First-principles data

rhombohedral ordered Sn$_{0.2}$Si$_{0.8}$C [R3m, #160], neutral Sn monovacancy, 40-atom host supercell, chemical potentials taken from the elemental phases / PET-OMat-S (machine-learned potential) / energy of formation: 3.82 eV
Hf2Ge [I4/mcm], neutral Ge vacancy, 24-atom cell, Ge-rich / PET-MAD-S 1.6 (machine-learned potential) / energy of formation: 2.89 eV
monoclinic LiGeTaO$_{5}$ [C2/c, #15], neutral antisite Ta on the Ge sublattice, 32-atom host supercell, chemical potentials taken from the elemental phases / MACE-MPA-0 (machine-learned potential) / energy of formation: -3.14 eV
rhombohedral ordered Mg$_{0.5}$Zn$_{0.5}$SnO$_{3}$ [R3, #146], neutral Sn monovacancy (site 2 of 2), 40-atom host supercell, chemical potentials taken from the elemental phases / PET-OMat-S (machine-learned potential) / energy of formation: 9.56 eV
silicon-III, neutral interstitial Si, 32-atom host supercell, chemical potentials taken from the elemental phases / SCC-DFTB (tight binding) / energy of formation: 4.57 eV
cubic ordered Zr$_{0.75}$Ti$_{0.25}$C [Pm-3m, #221], neutral Ti monovacancy, 32-atom host supercell, chemical potentials taken from the elemental phases / DFT (LDA) / energy of formation: 8.56 eV
ZB indium phosphide, neutral P monovacancy, in the indium-rich limit, using a cell of 32 atoms / DFT (PBE) / energy of formation: 2.09 eV
monoclinic ordered Ge$_{0.4}$Sn$_{0.6}$ [C2/m, #12], neutral antisite Ge on the Sn sublattice (next to 3 Ge and 1 Sn), in the tin-rich limit, using a cell of 30 atoms / DFT (r2SCAN) / energy of formation: 0.15 eV
monoclinic ordered Cd$_{0.2}$Zn$_{0.8}$O [Cm, #8], neutral Zn monovacancy (site 3 of 4), 30-atom host supercell, chemical potentials taken from the elemental phases / MACE-MPA-0 (machine-learned potential) / energy of formation: 5.16 eV
monoclinic Ba$_{2}$OTe [C2/m, #12], neutral Te monovacancy, +0.75% biaxial epitaxial strain on (11-20) (ordered-phase indexing), 36-atom simulation cell, elemental phases as reference / MACE-MPA-0 (machine-learned potential) / energy of formation: 2.22 eV
cubic RuRhAgAl [F-43m, #216], neutral antisite Al on the Ru sublattice, 32-atom host supercell, chemical potentials taken from the elemental phases / MACE-MPA-0 (machine-learned potential) / energy of formation: -1.48 eV
trigonal ordered Mg$_{0.5}$Zn$_{0.5}$O [P3m1, #156], neutral O monovacancy (site 6 of 6), 36-atom host supercell, chemical potentials taken from the elemental phases / MACE-MPA-0 (machine-learned potential) / energy of formation: 4.21 eV
C49 zirconium disilicide, neutral Si monovacancy (next to 4 Si and 4 Zr), in the silicon-rich limit, using a cell of 30 atoms / DFT (PBEsol) / energy of formation: 1.94 eV
Ga2AlPAs2 [I-4m2], neutral Al vacancy, 30-atom cell, from the pure elements / PET-OMAD-S (machine-learned potential) / energy of formation: 3.50 eV
monoclinic ordered PtGe$_{0.375}$Si$_{0.625}$ [Pm, #6], neutral Ge monovacancy (next to 2 Ge and 6 Pt), 32-atom host supercell, chemical potentials taken from the elemental phases / DFT (PBEsol) (remark: doubtful: it includes the strain energy of another functional's geometry) / energy of formation: 0.84 eV
Sc2YInAl2N6 [P1], neutral In-on-Sc antisite (site 1 of 2), 36-atom cell, from the pure elements / r2SCAN+D3(BJ) (remark: doubtful: it includes the strain energy of another functional's geometry) / energy of formation: 3.65 eV